monoclinic ordered Mo₀.₇₅W₀.₂₅SSe (space group Pm, no. 6) was studied in r2SCAN+D3(BJ), where its ΔH_f equals -0.88 eV/atom. The Al_Sn defect in L21 ZrRu₂Sn (1 in 8) was studied in SevenNet-l3i5 (machine-learned potential), where its substitutional energy equals -0.47 eV. monoclinic Pt₂Ni₃B₂ (space group C2/m, no. 12) was studied in PBEsol, where its ΔH_f equals -0.28 eV/atom. The (010) facet of orthorhombic Sc₂BiSbO₈ (space group Cmmm, no. 65) (10.4 Å film) was studied in r2SCAN, where its VBM depth below vacuum equals 7.56 eV. The v_S× defect (site 5 of 10) in rhombohedral Nb₄MoS₁₀ (space group R3m, no. 160) (45-atom cell) was studied in rVV10, where its D(E) averaged from about 0.4 eV below to about 0.4 eV above E_F equals 0.570 states/eV per atom. A substitutional vanadium impurity at the Hf site in a sheet of HfTaS₂Se₂ (1 in 6) was studied in r2SCAN+rVV10, where its total spin magnetic moment of the cell equals 1.07 Bohr magnetons and its largest single-site spin moment (m_max) equals 2.056 Bohr magnetons. Within PBEsol, the Nb_Ni defect in CuAu-type NiPt (1 in 16) is found to have an a-axis length of 2.688 Å, a lattice parameter c of 3.607 Å, a mean dopant-site bond length (CN = 12) of 2.665 Å and a volume change per atom of 1.485 %. Within HLE17, a two-dimensional crystal of monoclinic ordered HfS₁.₅Te₀.₅ (space group Pm, no. 6) (1 layer) (remark: doubtful) is found to have an electron affinity χ of 6.10 eV. Within HSE03, the (001) facet of monoclinic CoCrP₂ (space group P2₁/m, no. 11) (5.8 Å film) is found to have a D(E) averaged from about 0.2 eV below to about 0.2 eV above E_F of 0.176 states/eV per atom, a DOS spin polarization near E_F of 54.63 % and a largest single-site spin moment (m_max) of 2.854 Bohr magnetons. Within PET-OMat-S (machine-learned potential), tetragonal YRu₂GeSi (space group I4mm, no. 107) is found to have a Voigt–Reuss–Hill shear modulus of 67.39 GPa, a Hill-averaged Young's modulus of 174.7 GPa, an elastic modulus C11 of 241.1 GPa, an elastic modulus C12 of 97.47 GPa, an elastic modulus C13 of 102.0 GPa and an elastic modulus C33 of 203.7 GPa. Within HSE06, P substituting for O (site 3 of 3) in Ba5Nb4O15 (space group P-3m1) (1 in 15) (remark: doubtful) is found to have a total spin magnetic moment of the cell of 0.500 Bohr magnetons and a largest single-site spin moment (m_max) of 0.192 Bohr magnetons. Within HSE06+D3(BJ), triclinic ordered TaWS₃.₅Te₀.₅ (space group P1, no. 1) is found to have a D(E) averaged from about 0.4 eV below to about 0.4 eV above E_F of 0.330 states/eV per atom. The La_Ba defect in tetragonal BaPdAlSi₂ (space group I4̄m2, no. 119) (1 in 5) was studied in WC, where its D(E) averaged from about 0.4 eV below to about 0.4 eV above E_F equals 0.252 states/eV per atom. Within r2SCAN, the As_Pd defect (4-fold site) in trigonal Pd₂Si (space group P31m, no. 157) (1 in 18) is found to have a D(E) averaged from about 0.4 eV below to about 0.4 eV above E_F of 0.225 states/eV per atom. The (100) facet of tetragonal MgAgCu₂ (space group I4̄m2, no. 119) (7.7 Å film) was studied in MGGAC (remark: doubtful), where its D(E) averaged from about 0.2 eV below to about 0.2 eV above E_F equals 0.305 states/eV per atom. Within PET-OMAD-S (machine-learned potential), Pb3Sn2SeTe4 (space group I4/mmm) (remark: without LO-TO splitting) is found to have a maximum zone-center phonon frequency (no LO-TO splitting) of 112 cm^-1. Within optB88-vdW, S substituting for Se in AgCu2MnSe4 (space group I-42m) (25% S) is found to have a D(E) averaged from about 0.4 eV below to about 0.4 eV above E_F of 0.474 states/eV per atom, a DOS spin polarization near E_F of 51.40 %, a total spin magnetic moment of the cell of 2.007 Bohr magnetons and a largest single-site spin moment (m_max) of 2.411 Bohr magnetons. Within r2SCAN, the (11-20) surface of NbW4Mo (space group P3m1) (9.0 Å film) is found to have a surface energy of 3.26 J/m2. Within HSE06, triclinic Sn₂Ge₅Se₃Te₄ (space group P1, no. 1) is found to have a computed E_LUMO − E_HOMO of 0.199 eV and a computed largest spacing between adjacent energy levels near the Fermi level of 0.208 eV. trigonal BaOsFeO₆ (space group P312, no. 149) was studied in r2SCAN+rVV10, where its D(E) averaged from about 0.4 eV below to about 0.4 eV above E_F equals 0.389 states/eV per atom, its DOS spin polarization near E_F equals -60.70 % and its largest single-site spin moment (m_max) equals 1.473 Bohr magnetons. The Sn_Co defect in orthorhombic AgCoF₄ (space group Cmmm, no. 65) (1 in 4) was studied in PBEsol (remark: not the ground state; doubtful), where its computed largest spacing between adjacent energy levels near the Fermi level equals 0.624 eV. The v_Si× defect (4-fold site) in orthorhombic ordered Sn₀.₅GeSi₁.₅N₄ (space group Imm2, no. 44) (28-atom cell, from the pure elements) was studied in N12 (remark: doubtful: it includes the strain energy of another functional's geometry), where its formation energy equals 7.23 eV. The (110) surface of ScV2 (space group I4/mmm) (11.2 Å film) was studied in LDA, where its computed bandgap energy equals 0.00 eV. monoclinic Zr₃S₂Se₄ (space group C2/m, no. 12) was studied in sX-LDA, where its computed bandgap energy equals 0.80 eV.